PBE0-D3(BJ)//ωB97X-D3(BJ) run on gaseous AlFBr2, name: dibromofluoroaluminium (remark: not checked against measurements) finished: EA (vertical) = 0.35 eV, AEA = 1.47 eV, anion vertical detachment energy = 2.66 eV
ωB97M-V//ωB97X-D3(BJ) run on gaseous RhI3, name: rhodium triiodide (remark: not checked against measurements; a ground state's spin is unsure; probably a little low, as the bonds to iodine come out too short) finished: EA (vertical) = 2.96 eV
PBE0-D3(BJ)//ωB97X-D3(BJ) run on gaseous LuI, name: lutetium monoiodide (remark: not checked against measurements; includes a large, rough spin-orbit shift; probably a little low, as the bonds to iodine come out too short) finished: EA (vertical) = 0.47 eV
r2SCAN-D4//ωB97X-D3(BJ) run on gaseous [AlBr3]2, name: aluminium tribromide dimer (remark: not checked against measurements) finished: EA (vertical) = 0.22 eV, AEA with rearrangement upon electron attachment = 2.08 eV, anion VDE (rearranged anion structure) = 4.53 eV
PBE0-D3(BJ)//ωB97X-D3(BJ) run on gaseous CuBr, name: copper monobromide (remark: not checked against measurements) finished: EA (vertical) = 1.37 eV, AEA = 1.42 eV, anion vertical detachment energy = 1.55 eV
CCSD(T)//ωB97X-D3(BJ) run on gaseous NiBr(NH2), name: amidobromonickel (remark: not checked against measurements) finished: EA (vertical) = 2.26 eV, AEA = 2.28 eV, anion vertical detachment energy = 2.34 eV
ωB97M-V//ωB97X-D3(BJ) run on gaseous InMeI, name: iodo(methyl)indium (remark: not checked against measurements; probably a little low, as the bonds to iodine come out too short) finished: EA (vertical) = 1.69 eV, anion vertical detachment energy = 2.49 eV
B2GP-PLYP-D3(BJ)//ωB97X-D3(BJ) run on gaseous TiEtCl, name: chloro(ethyl)titanium (remark: not checked against measurements; spin-contaminated) finished: EA (vertical) = 0.40 eV
PBE0-D3(BJ)//ωB97X-D3(BJ) run on gaseous ZrCl2I, name: dichloroiodozirconium (remark: not checked against measurements; probably a little low, as the bonds to iodine come out too short) finished: EA (vertical) = 1.27 eV
PBE0-D3(BJ)//ωB97X-D3(BJ) run on gaseous MnO3, name: manganese trioxide (remark: not checked against measurements) finished: EA (vertical) = 3.40 eV, AEA = 3.45 eV
B2GP-PLYP-D3(BJ)//ωB97X-D3(BJ) run on gaseous Nb(NEt2)2, name: bis(diethylamido)niobium (remark: not checked against measurements; spin-contaminated; an electronic state is unsure) finished: EA (vertical) = -0.05 eV
B2GP-PLYP-D3(BJ)//ωB97X-D3(BJ) run on gaseous RuO, name: ruthenium monoxide (remark: not checked against measurements; spin-contaminated) finished: EA (vertical) = 1.17 eV, AEA = 1.18 eV, anion vertical detachment energy = 1.17 eV
ωB97M-V//ωB97X-D3(BJ) run on gaseous SiBrI, name: bromoiodosilylene (remark: not checked against measurements) finished: EA (vertical) = 1.26 eV, AEA = 1.54 eV, anion vertical detachment energy = 1.68 eV
ωB97M-V//ωB97X-D3(BJ) run on gaseous LaF, name: lanthanum monofluoride (remark: not checked against measurements; spin-contaminated) finished: EA (vertical) = 0.64 eV, AEA = 0.64 eV, anion vertical detachment energy = 0.74 eV
B2GP-PLYP-D3(BJ)//ωB97X-D3(BJ) run on gaseous Rh(thd), name: (2,2,6,6-tetramethyl-3,5-heptanedionato)rhodium (remark: not checked against measurements; a ground state's spin is unsure; spin-contaminated; an electronic state is unsure) finished: EA (vertical) = 0.25 eV
r2SCAN-D4//ωB97X-D3(BJ) run on gaseous LaI2(OH), name: hydroxodiiodolanthanum (remark: not checked against measurements; probably a little low, as the bonds to iodine come out too short) finished: EA (vertical) = 1.20 eV, anion vertical detachment energy = 1.34 eV